the gas-phase ligand exchange HfH3Cl + SiH4 → HfH4 + SiH3Cl | CCSD(T)//ωB97X-D3(BJ) (remark: not checked against measurements) | ΔH_rxn at 298 K 143.4 kJ/mol
the gas-phase ligand exchange SnCl2 + BBr3 → SnBrCl + BBr2Cl | PW6B95-D3(BJ)//ωB97X-D3(BJ) (remark: not checked against measurements) | ΔH_rxn at 298 K -23.6 kJ/mol
gas-phase ligand transfer Sb(N(CH3)2)3 + AlH3 -> SbH(N(CH3)2)2 + AlH2(N(CH3)2) | PBE0-D3(BJ)//ωB97X-D3(BJ) (remark: not checked against measurements) | ΔH_rxn at 298 K -84.7 kJ/mol
gas-phase protolysis Pt(CH3)3Cp + N2H4 → Pt(NH2NH)(CH3)3 + CpH | PW6B95-D3(BJ)//ωB97X-D3(BJ) (remark: the same calculation in ωB97M-V missed its lab check on transition metals' reaction enthalpies) | ΔH_rxn at 298 K 138.2 kJ/mol
gas-phase reaction RhF6 → RhF4 + F2 | CCSD(T)//PBE0-D3(BJ) (remark: not checked against measurements; the program warned about an electronic state; a large T1 diagnostic) | enthalpy of reaction at 298 K 155.5 kJ/mol
homogeneous gas reaction in which ReF6 and BH3 swap ligands to yield ReHF5 and BH2F | CCSD(T)//ωB97X-D3(BJ) (remark: not checked against measurements; strong spin-orbit coupling is left out) | ΔH_rxn at 298 K -73.9 kJ/mol
gas-phase abstraction from Ti(CH3)Cl3 by CH3 to form Ti(CH3)Cl2 and CH3Cl | CCSD(T)//ωB97X-D3(BJ) (remark: the same calculation in ωB97M-V missed its lab check on transition metals' reaction enthalpies) | ΔH_rxn at 298 K 66.2 kJ/mol
gas-phase reaction BCl3 + HBr → BBrCl2 + HCl | PW6B95-D3(BJ)//ωB97X-D3(BJ) | ΔH_rxn at 298 K 11.7 kJ/mol
gas-phase abstraction Co(EtCp)2 + H → Co(cyclo[C(CHCH3)CHCHCHCH])(EtCp) + H2 | PW6B95-D3(BJ)//ωB97X-D3(BJ) (remark: the same calculation in ωB97M-V missed its lab check on transition metals' reaction enthalpies) | ΔH_rxn at 298 K -72.1 kJ/mol
gas-phase reaction Sn(CH3O)3Cl + CH3OH → Sn(CH3O)4 + HCl | PW6B95-D3(BJ)//ωB97X-D3(BJ) | ΔH_rxn at 298 K 68.1 kJ/mol
homogeneous gas reaction in which CoCl2 and SiH2Cl2 swap ligands to yield CoHCl and SiHCl3 | PW6B95-D3(BJ)//ωB97X-D3(BJ) (remark: not checked against measurements) | ΔH_rxn at 298 K 63.7 kJ/mol
gas-phase reaction TaCl5 + HBr → TaBrCl4 + HCl | ωB97M-V//ωB97X-D3(BJ) (remark: this method missed its lab check on transition metals' reaction enthalpies) | ΔH_rxn at 298 K 3.5 kJ/mol | Gibbs free energy of reaction at 100 °C and 1 bar 0.9 kJ/mol | Gibbs free energy of reaction at 200 °C and 1 bar 0.3 kJ/mol | Gibbs free energy of reaction at 300 °C and 1 bar -0.3 kJ/mol | Gibbs free energy of reaction at 400 °C and 1 bar -0.9 kJ/mol